Computed values

Co₂Pd₁₄S₇ [Fmm2] was studied in PBEsol, where its bulk modulus equals 156 GPa.
TlCu₃Ti₂S₅ [Cmcm] was studied in r2SCAN, where its bulk modulus equals 75 GPa.
Within r2SCAN+U, MnSi₂B₂O₈ [Pnma] is found to have a bulk modulus of 104 GPa.
Within r2SCAN+rVV10, Si₄ON₅H [Cm] is found to have a bulk modulus of 127 GPa.
BaAgSb [P-6m2] was studied in r2SCAN+rVV10, where its bulk modulus equals 46 GPa.
Within r2SCAN, MnAl8B18 [R-3m] is found to have a bulk modulus of 191 GPa.
Ti3Mn3C [Fd-3m] was studied in r2SCAN, where its bulk modulus equals 90 GPa.
ScAu [Pm-3m] was studied in r2SCAN, where its bulk modulus equals 117 GPa.